Q: What does r²SCAN with semicore states give for an In atom (bonded to 6 O at 2.07 to 2.33 Å) in amorphous InGaZnO4 (defect-free, quenched sample 1) (remark: such values missed their lab check, which had only other elements; a learned potential made the glass)?
A: The C_Q(¹¹⁵In) is 306 MHz.

Task: estimate the HSE06 on r²SCAN geometries result for an In atom (with a share of the trapped electrons; neighbours O at 2.12, 2.24, 2.30, 2.47 and 2.52 Å; nearest metal In at 3.07 Å; 2.64 Å from the defect) at interstitial H (charge -1; as a hydroxyl; nearest metals In at 2.3 Å, Zn at 2.5 Å, In at 2.6 Å, Zn at 2.8 Å and In at 2.9 Å) in a-In–Ga–Zn–O with cation ratio In:Ga:Zn = 4:2:3 (remark: such values missed their lab check, which had only other elements; a learned potential made the glass; metals trap two of the electrons, and in HSE06 such forms are almost never as stable as charge +1; includes a lasting rearrangement of the glass).
Answer: C_Q(¹¹⁵In) -272 MHz and EFG asymmetry parameter η 0.20

Task: estimate the r2SCAN meta-GGA result for an In atom (bonded to 5 O; 2.91 Å from the defect) at interstitial H (charge +1; as a hydroxyl; nearest metals Zn at 2.2 Å, In at 2.5 Å, In at 2.6 Å, In at 2.7 Å and In at 2.9 Å) in amorphous In-Ga-Zn oxide (In:Ga:Zn = 10:1:1) (remark: such values missed their lab check, which had only other elements; a learned potential made the glass).
Answer: C_Q(¹¹⁵In) 199 MHz and EFG asymmetry parameter η 0.38